crystal; symmetry; case; theory; mean atomic volume [Å3/atom]
hexagonal Si₂TaTi; P6̄m2; +1.2% uniaxial strain along [001]; MACE-MPA-0 (machine-learned potential); 15.5